a single F adatom on the Cu(100) surface was studied in transition-state theory on RPBE with r2SCAN+rVV10's prefactor (remark: the same calculation in r2SCAN+rVV10 missed its lab check on barriers), where its per-path rate constant for hopping in the lowest-barrier direction at 25 °C equals 6.9e+10 s⁻¹. Within transition-state theory on RPBE, a Ru self-adatom on Ru(0001) in the presence of 0.25 ML N (remark: not checked against measurements; functionals disagree on its spin; the added element's arrangement is assumed; the prefactor is assumed, and may be tenfold off) is found to have a per-path rate constant for hopping in the lowest-barrier direction at 25 °C of 2.5e+08 s⁻¹, a per-path rate constant for hopping in the lowest-barrier direction at 100 °C of 2.4e+09 s⁻¹, a per-path rate constant for hopping in the lowest-barrier direction at 250 °C of 3.4e+10 s⁻¹ and a per-path rate constant for hopping in the lowest-barrier direction at 400 °C of 1.6e+11 s⁻¹. a single W adatom on the Mo(110) surface was studied in transition-state theory on RPBE with r2SCAN+rVV10's prefactor (remark: the same calculation in r2SCAN+rVV10 missed its lab check on barriers), where its per-path rate constant for hopping in the lowest-barrier direction at 25 °C equals 5.5 s⁻¹, its per-path rate constant for hopping in the lowest-barrier direction at 100 °C equals 1100 s⁻¹, its per-path rate constant for hopping in the lowest-barrier direction at 250 °C equals 460000 s⁻¹ and its per-path rate constant for hopping in the lowest-barrier direction at 400 °C equals 1.3e+07 s⁻¹. a single Cu adatom on the Ir(111) surface was studied in transition-state theory on RPBE with r2SCAN+rVV10's prefactor (remark: the same calculation in r2SCAN+rVV10 missed its lab check on barriers), where its per-path rate constant for hopping in the lowest-barrier direction at 25 °C equals 1.1e+10 s⁻¹ and its per-path rate constant for hopping in the lowest-barrier direction at 100 °C equals 3.3e+10 s⁻¹.